Formula & System & Theory & Remark & Result \\
\hline
c-silicon & Te-Pt pair (TeSi–PtSi), charge +1, spin 1/2, about Cs symmetry, nucleus: Te with 3 Si at 2.57 Å and 1 Pt at 2.59 Å, part of the defect, 2.59 Å from the atom with the most spin & HSE & - & net spin on the atom (in its Voronoi cell) 0.013 electrons; net s spin on the atom (in its PAW sphere) -0.002 electrons; net p spin on the atom (in its PAW sphere) -0.011 electrons; net d spin on the atom (in its PAW sphere) 0.010 electrons \\
A-type lanthana & substitutional Cu impurity at the La site (CuLa), charge +2, spin 1, about C1 symmetry, nucleus: O with 5 La at 2.67 to 2.78 Å and 2 O at 2.95 to 2.98 Å, with the most spin, mean of 2 alike & HSE & a lower, rearranged state exists & principal ¹⁷O hyperfine value (smallest in size) 43.7 MHz; principal ¹⁷O hyperfine value (middle in size) 44.0 MHz; principal ¹⁷O hyperfine value (largest in size) -147 MHz; core-polarization part of the isotropic ¹⁷O hyperfine coupling 54.7 MHz \\
the reaction MoF6* + H* → MoF5* + HF* on Mo/Si-terminated tetragonal MoSi2(110) & - & rev-vdW-DF2 & the saddle is only one stage's, and another may be higher; a lower path, on which other bonds change too, may exist; DFT didn't follow the whole path; the saddle is mainly another motion than the bond's breaking & Mo-F distance in the transition state (breaking bond) 2.46 Å; F-H distance in the transition state (forming bond) 0.95 Å; magnitude of the transition state's imaginary frequency (rigid slab) 228 cm-1; net Bader charge on the adsorbate in the transition state -0.59 e; zero-point correction to the forward barrier 0.09 eV \\
the gas-phase insertion MoI4 + SiF2 → Mo(SiF2I)I3 & - & ωB97X-D3(BJ) & - & Hirshfeld charge on the Mo in the product 0.30 e; Hirshfeld charge on the Si in the product 0.24 e \\
unsupported (001) nanosheet comprising 6 cationic layers of orthorhombic Pca21-ZrO$_{2}$ & polarization along c, 1×2 surface cell, positive and negative polar surfaces bearing 2 OH⁻ and 2 H⁺ respectively, Sm-doped (2 on Zr sites, with 1 O vacancy, per 53 Å² cell), dopants in the surface cation layer on the positive side & r²SCAN+rVV10 & not checked against measurements; includes a lasting rearrangement of the host & mean change on doping in the bond vectors of cation layer 1 (counted from the polarization's positive face) 0.66 Å; mean change on doping in the bond vectors of cation layer 2 (counted from the polarization's positive face) 0.24 Å; mean change on doping in the bond vectors of cation layer 3 (counted from the polarization's positive face) 0.08 Å; mean change on doping in the bond vectors of cation layer 4 (counted from the polarization's positive face) 0.03 Å; mean change on doping in the bond vectors of cation layer 5 (counted from the polarization's positive face) 0.01 Å; mean change on doping in the bond vectors of cation layer 6 (counted from the polarization's positive face) 0.01 Å \\
Ga$_{2}$O$_{3}$ in non-crystalline form & reaction Ga-O + HCl → Ga-Cl + H-O of one molecule with one Ga-O bond, scission of a representative 1.85 Å bond, with 4 O around the attacked gallium and 3 Ga around the leaving oxygen, whose other bonds lie 113° and 130° from it & r²SCAN+rVV10 & a learned potential made the glass; other bonds change too; the molecule falls apart with no barrier; the attacked bond doesn't fully break; includes a lasting rearrangement of the glass & zero-point correction to the reaction energy (from the free gas and the empty glass) 0.17 eV \\
zincite (zinc(II) oxide) & Na interstitial ($\mathrm{Na_{i}}$), N$_{defect}$ = 1e20 cm^-3, charge state +1, free-carrier scattering omitted & PBEsol (partly with r²SCAN force constants) + T-matrix and Boltzmann transport & the same calculation in r2SCAN missed its lab check on dopants that give free carriers; the defect's scattering is probably a little low; the longest shear waves are probably too slow & mean phonon-defect scattering rate (0.5 THz) 0.042 ns⁻¹; mean phonon-defect scattering rate (1 THz) 0.62 ns⁻¹ \\
an extra Rh atom in amorphous Ta2O5 & charge +2, Fermi level at mid-gap, mean over cells' lowest sites & r²SCAN+rVV10 on r²SCAN geometries & not checked against measurements; a learned potential made the glass & solution energy (against bulk Rh) 1.12 eV; solution energy (against a free Rh atom) -4.67 eV \\